[HSE06 on r2SCAN+rVV10 geometries] unsupported 6-cation-layer Hf0.5Zr0.5O2 (100) slab cleaved from the centrosymmetric orthorhombic Pbcn phase, indexed on a 4.9 × 5.7 × 5.2 Å cell, Hf and Zr in alternate planes, at -3% biaxial strain, bare (remark: not checked against measurements; it may have no barrier to the lower form; only metastable; the k-mesh can miss a band edge): EA (bulk band edge, higher-vacuum-level surface) = 2.40 eV, EA (bulk band edge, lower-vacuum-level surface) = 2.14 eV
[PBE0-D3(BJ)//ωB97X-D3(BJ)] gas-phase reaction Hf(CH3O)I3 + CH3OH → Hf(CH3O)2I2 + HI (remark: the same calculation in ωB97M-V missed its lab check on transition metals' reaction enthalpies): heat of reaction ΔH at 298 K = -1.3 kJ/mol
[transition-state theory on rev-vdW-DF2//r2SCAN+rVV10] pristine Al(111) surface, reaction AlMe3 → AlMe2* + Me* (dissociative adsorption), 1.10 nm² cell (remark: r2SCAN+rVV10 missed its lab check on barriers): log10 of the reaction rate per free site in s⁻¹ from the gas at 1 Torr and 200 °C = 4.4, log10 of the reaction rate per free site in s⁻¹ from the gas at 1 Torr and 300 °C = 3.7, log10 of the reaction rate per free site in s⁻¹ from the gas at 1 Torr and 400 °C = 3.2, log10 k (s⁻¹) for barrier crossing from the adsorbed state, 100 °C = 10.0, log10 k (s⁻¹) for barrier crossing from the adsorbed state, 200 °C = 10.6, log10 k (s⁻¹) for barrier crossing from the adsorbed state, 300 °C = 10.9
[r2SCAN on r2SCAN+rVV10 geometries] α-cristobalite SiO2(101) with 4.9 single silanols per nm², surface O atom (bonded to H and Si, and to Hf of the adsorbate; level with the adsorbate-free surface's top heavy atom) beside the adsorbed product of the step O-Hf(NEtMe)3* + H2S → O-Hf(NEtMe)2(SH)* + HNEtMe (earlier: Hf(NEtMe)4 binds at O-H and loses NEtMe as HNEtMe), coverage 0.61 per nm² (remark: the product may have lower forms): ground-state QTAIM charge of O = -1.48 e, Q_Bader of O (final state, incl. core-hole charge) = -0.92 e
[rev-vdW-DF2 on r2SCAN+rVV10 geometries] one Pt atom on free-standing monolayer 1H-MoS2 with two S vacancies, one in each face and as close as they can be, at 2% biaxial tension (remark: the same calculation in r2SCAN+rVV10 missed its lab check; the top is a crossing of two electronic states): energy of the transition state for crossing the sheet, with the free atom as zero = -4.17 eV, E_TS for penetration vs. adatom on the pristine sheet = -0.94 eV
[r2SCAN ΔSCF on r2SCAN+rVV10 geometries] adsorbate-free W(110), C atom (in C5H13O2Si; bonded to 3 H and C) of reacted Si(nPr)(OMe)3 (split into C5H13O2Si (on W) and CH3O (on W)), coverage 0.67 per nm² (remark: not checked against measurements; other products may be lower): initial-state part of the C 1s shift (relative to C bonded to 3 H and C in gaseous Si(nPr)(OMe)3, after adding the adsorbate-free surface's work function) = 0.95 eV
[optB88-vdW//rev-vdW-DF2] CF3C(O)CHC(CF2)OH adsorbed on Al/Cu-terminated η2-CuAl(001) (axes b < c < a) (remark: the same calculation in rev-vdW-DF2 missed its lab check; some starts fell apart, so it may be short-lived): formation energy relative to H2O(g), CH4(g), HF(g) and H2(g) = 6.83 eV
[HSE06 hybrid DFT] ZrSiO4 (I41/amd), N on O's site next to P on Si's site, charge +1, spin 1/2, about Cs symmetry, nucleus: O with 1 Si at 1.63 Å and 2 Zr at 2.12 to 2.32 Å, 2.82 Å from the atom with the most spin, mean of 2 alike: isotropic ¹⁷O hyperfine constant A_iso = -7.07 MHz, anisotropic ¹⁷O hyperfine coupling constant b (A∥ = a + 2b) = -4.04 MHz, Voronoi atomic spin population ρ = 0.022 electrons, net s-electron spin within the atom's projector augmented-wave sphere = 0.001 electrons, atomic p spin population ρ_p (PAW sphere) = 0.019 electrons
[r2SCAN+rVV10] unsupported 8-cation-layer HfO2 (210) slab cleaved from the antipolar Pbca phase, indexed on a 10.0 × 5.2 × 5.0 Å cell, with 6 H2O taken up on each face per 73 Å² cell (remark: not checked against measurements; sensitive to the arrangement of H): absolute difference in E_vac between the top and bottom surfaces = 0.00 eV, IP − IP_bare (each from the bulk valence band edge and averaged over both faces) = -0.01 eV
[r2SCAN with half a core hole] amorphous InGaO_x (In/Ga = 1/5), O atom (neighbours Ga at 1.81 Å (which has 4 O), Ga at 1.86 Å (4 O), Ga at 1.93 Å (5 O)), defect-free, quenched sample 5, 1 eV broadening, energy scale calibrated to ZnO's measured peak (remark: such values missed their lab check; a learned potential made the glass): X-ray absorption onset E_onset at the O K edge (0.25 Mb criterion) = 533.31 eV, center of mass of the O K-edge XAS spectrum between 528 and 548 eV = 539.72 eV, O K-edge XAS peak position (1st of 3 peaks) = 535.5 eV, O K-edge absorption peak energy (2nd of 3 peaks) = 538.2 eV, O K-edge XANES peak position (peak 3 of 3) = 544.4 eV
[PBE0-D4//rev-vdW-DF2] gaseous ErC14H19O in the saturated vapor over solid Er2(OtBu)2(C5H5)4, molecular crystal, space group P21/c, 2 formula units per primitive cell (remark: the same calculation in rev-vdW-DF2 missed its lab check on differences between like compounds; melting and decomposition are ignored; this method overstates metal-organics' vapor pressures, on average over tenfold; a very soft mode may overstate the entropy and pressure): mole fraction at T(P_vap = 1 Torr) = 0.58
[ωB97X-D3(BJ)] gaseous ScH(NMe2)2⁻, doublet, anion of: bis(dimethylamido)hydridoscandium: zero-point energy E_ZP = 4.508 eV
[rev-vdW-DF2] AlCl dissociation (AlCl* → Al* + Cl*) on RhAl(110), Al/Rh terminated, at a P precoverage of 7.9 per nm², 1.01 nm² cell (remark: this method missed its lab check on clean surfaces' barriers; the layer has a lower arrangement that the search missed; the barrier may be too high, as the path starts above the reactants' lowest state; the surface itself rearranges; counts from the reactant's rearranged layer; the top may be too high, as its layer is in a higher form than the reactant's; the search may have missed a lower arrangement of the layer): E_TS relative to the gas-phase reactant = -0.23 eV, transition-state destabilisation relative to the clean surface, both energies referenced to the gas (positive = less stable) = 1.87 eV
[RPBE ΔSCF on r2SCAN+rVV10 geometries] uncovered (111) face of CoSi2 with a terminal silicon–cobalt–silicon trilayer, Cl atom (in Cl2OW; bonded to W) of reacted WOCl4 (split into Cl2OW (on Co and Si), Cl (on Si) and Cl (on Co and Si)), coverage 0.91 per nm² (remark: not checked against measurements; other products may be lower): Cl 2p3/2 binding energy shift relative to Cl bonded to W in gas-phase WOCl4 (work function of the adsorbate-free surface added) = -2.86 eV
[harmonic transition-state theory on rev-vdW-DF2] the reaction chd* → cyclo[CH2CHCHCHCHCH]* + H* on Rh(111) precovered with 1.9 acac per nm², 1.57 nm² cell, acac: acetylacetonate, chd: 1,3-cyclohexadiene (remark: this method missed its lab check on clean surfaces' barriers; may be too fast, as any rise to the separated fragments isn't counted): log10 of the rate constant of the forward reaction in s⁻¹ at 200 °C = 11.5, log10 of the rate constant of the forward reaction in s⁻¹ at 300 °C = 11.8, log10 of the rate constant of the forward reaction in s⁻¹ at 400 °C = 12.0
[G0W0@ωB97X-D3(BJ)//ωB97X-D3(BJ)] gaseous BMeCl2, name: dichloro(methyl)borane: ionisation energy of occupied level 1, counted from the highest, degenerate levels grouped = 11.7 eV, ionisation energy of occupied level 2, counted from the highest, degenerate levels grouped = 11.8 eV, ionisation energy of occupied level 3, counted from the highest, degenerate levels grouped = 12.1 eV, ionisation energy of occupied level 4, counted from the highest, degenerate levels grouped = 13.1 eV, ionisation energy of occupied level 5, counted from the highest, degenerate levels grouped = 13.9 eV, ionisation energy of occupied level 6, counted from the highest, degenerate levels grouped = 14.4 eV
[r2SCAN meta-GGA] zinc-blende GeSi (F-43m), cobalt at the germanium position (Co_Ge), ordered model, neutral, 1 unpaired electron (remark: rough, as its electronic state depends on the k-points): on-site IFC of Co (softest axis) = 12.6 eV/Å², intermediate principal value of the onsite force-constant tensor Φ_ii of the cobalt atom = 12.6 eV/Å², largest eigenvalue of the on-site force-constant matrix of Co = 15.2 eV/Å²
[ωB97M-V/C-PCM//B3LYP-D4] aqueous peracetic acid oxidation of Si–H in Si(SiH3)2F-H with HF present, a cluster model of Si, 3 further explicit waters, etchant at 1 mol/L, its parts already together, multistep oxidation (remark: this method missed its lab check; in ωB97M-V/SMD it lies below a neighboring minimum, so is no barrier from that side): relative Gibbs energy of TS1 (Si-O bond forming and H transfer, 25 °C, separated reactants taken as zero) = 42.2 kJ/mol
[HSE06 ΔSCF on r2SCAN geometries] amorphous Ga2O3, O atom (of those within 4 Å) whose 1s level changes most at an O vacancy holding one H (charge +1) (remark: not checked against measurements; a learned potential made the glass; some sites include a lasting rearrangement of the glass): 1σ spread of the O 1s core-level binding-energy shift over 24 sites = 0.45 eV
[rev-vdW-DF2] Si(100)-(2×1), with one H on each dimer atom, band of the C-C stretch of CH3 bonded to C (the 3rd highest in wavenumber of 3 such; 2 modes per cell) at the reacting site after the step Si-H* + Mo(NtBu)2(NMe2)2 → Si-Mo(NtBu)2(NMe2)* + HNMe2, 1.2 nm² cell (remark: the product may have lower forms): mean bond distance of the stretching bonds = 1.538 Å
[rev-vdW-DF2] bare (110) surface of RuAl, ordered monolayer of the sulfonic acid C8H18O3S (R-SO3H → RSO3* + ½ H2, R = octyl), 3.19 molecules per nm², 2 per cell (remark: not checked against measurements; r2SCAN+rVV10's magnetism here may be an artefact): grafting energy per molecule from the vapour onto the ungrafted surface (favourable when negative) = -2.14 eV, grafting energy per unit area from the vapour onto the ungrafted surface (negative = favourable) = -6.8 eV/nm², work function Φ of the uncoated substrate = 4.95 eV
[r2SCAN on HSE06 geometries] α-Al2O3 (R-3c), carbon at the aluminum position neighboring zinc at the aluminum position (C_Al–Zn_Al), charge +2, spin 1, about C1 symmetry, nucleus: C with 3 O at 1.28 to 1.30 Å, part of the defect, 2.81 Å from the atom with the most spin (remark: in a test radical the isotropic part was over 25% off the all-electron value): isotropic ¹³C hyperfine coupling constant = -0.03 MHz, b(¹³C) (where A∥ = a + 2b) = 0.45 MHz
[binary-encounter-Bethe (BEB) theory on Hartree-Fock orbitals with an ωB97M-V threshold] gaseous V(vinyl)4, name: tetravinylvanadium (remark: not checked against measurements): Maxwellian EII rate coefficient at kT_e = 2 eV = 7.6e-16 m³/s, Maxwellian EII rate coefficient at kT_e = 3 eV = 5.6e-15 m³/s, Maxwellian EII rate coefficient at kT_e = 5 eV = 3.4e-14 m³/s, Maxwellian EII rate coefficient at kT_e = 10 eV = 1.7e-13 m³/s
[rev-vdW-DF2] reaction SiH2Cl2* → SiHCl2* + H* on Ru/Si-terminated CsCl-type RuSi(110) with 3.1 PF3 per nm² preadsorbed, 0.97 nm² cell (remark: this method missed its lab check on clean surfaces' barriers): reverse barrier height, E_b,rev, from products at infinite separation on the surface = 0.45 eV, E_TS relative to the gas-phase reactant = -1.02 eV, transition-state destabilisation relative to the clean surface, both energies referenced to the gas (positive = less stable) = 0.38 eV
[HISS + one-dimensional multiphonon theory with HSE06 coupling] hexagonal La2O3 (P-3m1), C on O's site, net spin 0 μB at charge +4 and 1 μB at charge +3, in a metastable form at charge +4 (remark: one charge is never the lowest (negative U); from an extrapolated curve; other routes probably dominate; such values missed their lab check badly, and real capture can be far faster): direct multiphonon electron capture cross-section at 300 K, charge state +4 = 6.9e-19 cm²
[rev-vdW-DF2] O absorbed interstitially below the ferromagnetic Ni(111) surface, the most weakly bound atom of an adsorbed layer of 4.2 O atoms/nm² (2 per cell), with the others left on the surface, most stable site up to 2.15 Å deep (remark: this method missed its lab check on pure metals): energy relative to the O adatom = 2.43 eV
[r2SCAN on HSE06 geometries] zinc-blende GaAs (F-43m), interstitial W, charge +3, spin 3/2, about Td symmetry, nucleus: Ga with 4 As at 2.37 to 2.53 Å and 1 W at 2.69 Å, 2.69 Å from the atom with the most spin, mean of 4 alike: Voronoi atomic spin population ρ = 0.029 electrons
[RPBE//rev-vdW-DF2] CH3OH(a) → CH3(a) + OH(a) on oxygen-precovered iridium (111) at 9.7 O nm⁻², 1.03 nm² cell (remark: the layer rearranges into a higher form than its reference, and a lower one may exist; the barrier may be too high, as the path starts above the reactants' lowest state; the search may have missed a lower arrangement of the layer): reverse barrier height, E_b,rev, from products at infinite separation on the surface = 1.60 eV
[rev-vdW-DF2] adsorbate-free Mo(110), band of the O-C stretch of CH3 bonded to O (one mode per cell) at the reacting site before the step OMe* → O* + CH3* (earlier: OMe is adsorbed alone), 1.1 nm² cell (remark: such values missed their lab check in r2SCAN+rVV10): harmonic frequency = 973 cm^-1
[r2SCAN-D4//ωB97X-D3(BJ)] the gas-phase protolysis Ga(CH3)3 + (CH3)3CNH2 → Ga((CH3)3CNH)(CH3)2 + CH4 (remark: the same calculation in ωB97M-V missed its lab check on activation energies): ΔH‡(298 K) relative to separated reactants on the singlet surface = 41.7 kJ/mol
[LDA on r2SCAN+rVV10 geometries] a shorted capacitor of polar (Pca21) Hf0.5Zr0.5O2 (001) between O-ended RuO2(100) electrodes, 8 cation planes thick, ordered alloy, rutile RuO2 strained to fit the film, abrupt single-domain model, polarization counted from cubic fluorite, with 1/2 O added and 1/2 H added for each outermost cation at its top interface, polarized away from the top interface (remark: not checked against measurements; an energy is sensitive to spin; the film became distorted at an interface; the reference film became distorted at an interface; includes any change in the interface's reconstruction): energy change from the stoichiometric interface relative to O2 and H2 at 0 K, uncorrected = -1.35 eV per OH added
[r2SCAN meta-GGA] monoclinic O2Zr (P2_1/c), germanium at the zirconium position neighboring silicon at the zirconium position (Ge_Zr–Si_Zr), charge 0 (remark: such values missed their lab check): initial-state shift in O 1s core-electron binding energy (ΔCEBE) from its perfect-crystal value, for a single atom 4.5 Å from the defect center = -0.53 eV